[PBEsol] PdCoGe (P4/nmm): volume per atom = 13.2 Å^3/atom
[HSE06] RuCrP2(010) slab (Pmc21, no. 26), 12.2 Å film: electron work function = 4.08 eV
[HSE06] SrTa2V2O11 (Cm, no. 8): computed widest band gap in the vicinity of the Fermi level = 4.196 eV, computed ε(lowest unoccupied) − ε(highest occupied) = 4.196 eV
[PBEsol] CsFeMo2O8 (P-3, no. 147), neutral Fe_{Mo} defect, 36-atom cell, from the pure elements (remark: not the ground state): ΔEf = 4.87 eV
[r²SCAN+D3(BJ)] HfZrVTeSe5 (P1, no. 1): computed band-gap energy = 0.00 eV
[LDA] Zr3N4 (R-3m, no. 166), P_{N} defect (3-fold site), 1 in 28 (remark: doubtful: it includes the strain energy of another functional's geometry): ΔE_sub = 2.47 eV
[PBEsol] ordered CdS0.75Te0.25(11-20) slab (R3m, no. 160), 4.2 Å film: γ_surf = 0.28 J/m2
[r²SCAN-L] ScPtGaAl(110) slab (Cmc21, no. 36), 11.5 Å film (remark: doubtful: it includes the strain energy of another functional's geometry): γ_surf = 1.70 J/m2
[HSE06] Na2Li3RuO4 (C2, no. 5): computed band-gap energy = 2.92 eV
[r²SCAN] V2MoMn, thin (110)-oriented layer, about 8 Å thick: electron work function = 4.75 eV
[HSE06] ZrPd2O6 (P-31m, no. 162), Ag_{Pd} defect, 1 in 6: ΔE_sub = 3.72 eV
[HSE06] V2MoSi(110) slab (Ama2, no. 40), 9.6 Å film: electron work function = 4.07 eV
[HISS] RbCdInCl6(11-20) slab (P312, no. 149), 13.3 Å film: computed lowest direct band-gap energy E_dir = 5.287 eV
[r²SCAN] Ti3FeS6 (P-31c, no. 163): N(E) within ~0.4 eV of EF = 0.473 states/eV per atom, spin polarization near EF = -39.54 %, highest spin moment of any atom = 3.434 μ_B
[PBEsol] MnFeAl (I4mm, no. 107): E_f = -0.24 eV atom⁻¹
[HSE06] CaZnSbH (R3m): unit cell dimension a = 4.342 Å, unit-cell parameter c = 15.84 Å, density = 4.396 g/cm3, mean nearest-neighbor separation = 2.159 Å, shortest interatomic distance d_min = 1.697 Å